Within r2SCAN meta-GGA, Ca₂Ag₃Sn₅ [Cmc2₁] is found to have an E_f of -0.26 eV per atom.

Within r2SCAN+rVV10, K₂BaCdBr₆ [R3] is found to have an E_f of -1.80 eV per atom.

Within r2SCAN meta-GGA, VAgAu₆ [P4/mmm] is found to have an E_f of -0.04 eV per atom.

Within r2SCAN meta-GGA, Cs₂Na₂B₁₀O₁₇ [C2/c] is found to have an E_f of -2.57 eV per atom.

Within r2SCAN meta-GGA, Y₂Sc₂Ge₂O [I4/mmm] is found to have an E_f of -1.65 eV per atom.

CaAgF5 [P21/c] was studied in r2SCAN meta-GGA, where its E_f equals -2.43 eV per atom.

Within r2SCAN+rVV10, Tl₂U₂SnTe₆ [C2/m] is found to have an E_f of -0.68 eV per atom.

Within r2SCAN meta-GGA, ordered Zr₀.₅Ti₀.₅ [Amm2] is found to have an E_f of 0.04 eV per atom.

Within r2SCAN+rVV10, CsZnPuTe₃ [Cmcm] is found to have an E_f of -1.18 eV per atom.

Cs₂Mg₃GeAs₄ [C222] was studied in r2SCAN+rVV10, where its E_f equals -0.70 eV per atom.

Within r2SCAN meta-GGA, Ca₃Mg₂Cu₂As₄ [P3̄m1] is found to have an E_f of -1.02 eV per atom.

VOI [Pmmn] was studied in r2SCAN+U+rVV10, where its E_f equals -1.59 eV per atom.

C₁₂H₁₄Cl₂N₂Pd [P1̄] was studied in r2SCAN+rVV10, where its E_f equals -0.15 eV per atom.

KBi2 [Fd-3m] was studied in r2SCAN+rVV10, where its E_f equals -0.36 eV per atom.

Within r2SCAN+U, Cr₂SnTeO₈ [Cmmm] is found to have an E_f of -1.88 eV per atom.

Within r2SCAN meta-GGA, Cr23C6-type Sc₂Ni₂₁B₆ is found to have an E_f of -0.36 eV per atom.

Within r2SCAN meta-GGA, SrPdO₃ [R3̄c] is found to have an E_f of -1.57 eV per atom.

Tl₃SrMn₂Cl₉ [P3̄m1] was studied in r2SCAN+U+rVV10, where its E_f equals -1.66 eV per atom.

Within r2SCAN meta-GGA, Ta₄Zn₅ [I4/mmm] is found to have an E_f of -0.06 eV per atom.

NaIrAs [P4/nmm] was studied in r2SCAN meta-GGA, where its E_f equals -0.43 eV per atom.

HfCuAl [Imma] was studied in r2SCAN meta-GGA, where its E_f equals -0.40 eV per atom.

Within r2SCAN meta-GGA, Ba₂Zn₄InGe₃ [P4̄m2] is found to have an E_f of -0.43 eV per atom.

Within r2SCAN meta-GGA, CaPdAl [P-62m] is found to have an E_f of -0.70 eV per atom.

Ti₃Co₄In [R3̄m] was studied in r2SCAN meta-GGA, where its E_f equals -0.36 eV per atom.

Rb₂PaI₂Br₄ [I4/mmm] was studied in r2SCAN+rVV10, where its E_f equals -1.73 eV per atom.

Sr2Rh9B6 [P6/mmm] was studied in r2SCAN meta-GGA, where its E_f equals -0.57 eV per atom.

Y₃Sc₄Se₈ [C2/m] was studied in r2SCAN meta-GGA, where its E_f equals -1.98 eV per atom.

Within r2SCAN meta-GGA, CaCuAl [Pbcm] is found to have an E_f of -0.27 eV per atom.

TlCeSn₂Br₈ [P2/m] was studied in r2SCAN+U, where its E_f equals -1.28 eV per atom.

Within r2SCAN meta-GGA, ZrAuGa [F4̄3m] is found to have an E_f of -0.65 eV per atom.

Within r2SCAN meta-GGA, Ni5InSe [P4/mmm] is found to have an E_f of -0.08 eV per atom.

Within r2SCAN meta-GGA, Hf2GeSi [P21/m] is found to have an E_f of -0.75 eV per atom.